Calculated properties

## Ti4Ir3(010) surface (P-1, triclinic), slab thickness = 11.5 Å
HISS results
mean density of states in a window of roughly ±0.2 eV centred on EF: 0.447 states/eV per atom

## NiAu5In4(110) surface (C2/m, monoclinic), slab thickness = 11.8 Å
GGA-PBEsol results
mean density of states in a window of roughly ±0.2 eV centred on EF: 0.436 states/eV per atom

## CaZn(11-20) surface (R-3m, rhombohedral), slab thickness = 4.3 Å
r²SCAN results
mean density of states in a window of roughly ±0.2 eV centred on EF: 0.940 states/eV per atom

## TaW3Mo8 (Immm), (001) surface, 4.7 Å film
WC results
remark: doubtful
mean density of states in a window of roughly ±0.2 eV centred on EF: 1.896 states/eV per atom

## AgAl(001) surface (Pmmn, orthorhombic), slab thickness = 14.2 Å
TM results
remark: doubtful
mean density of states in a window of roughly ±0.2 eV centred on EF: 0.383 states/eV per atom

## Ti5Si(10-10) surface (R32, rhombohedral), slab thickness = 4.3 Å
HSE results
mean density of states in a window of roughly ±0.2 eV centred on EF: 0.716 states/eV per atom

## Mn3Co, film with its surfaces parallel to the (0001) planes, t ≈ 8 Å, outermost Co atoms replaced with Ir
HSE results
mean density of states in a window of roughly ±0.2 eV centred on EF: 0.643 states/eV per atom

## SrRuPb2O6(001) surface (P2_1/c, monoclinic), slab thickness = 12.4 Å
HSE results
mean density of states in a window of roughly ±0.2 eV centred on EF: 0.081 states/eV per atom
DOS spin polarization near EF: -59.91 %
maximum site-projected spin moment: 1.689 μB